Compound  System  Theory  Remark  Harmonic wavenumber [cm^-1]
α-cristobalite SiO2(101) with 4.9 single silanols per nm²  gain peak (mostly the O-H stretch of OH bonded to Si) in the infrared difference spectrum (after less before, reacting groups only, field normal to the surface, 20 cm-1 line width) of the step O-HfCl3* + H2 → O-HfHCl2* + HCl (earlier: HfCl4 binds at O-H and loses Cl as HCl), 1.6 nm² cell  r2SCAN+rVV10  such values missed their lab check in r2SCAN+rVV10; the product may have lower forms  3795